Simulation summary

entrance-channel complex of the gas-phase Sc(NH2)2Cl + NH3 → Sc(NH2)3 + HCl protolysis, spin multiplicity 1 by r2SCAN-D4//ωB97X-D3(BJ) (remark: not checked against measurements) => relative enthalpy at 298 K (vs. separated reactants) -114.8 kJ/mol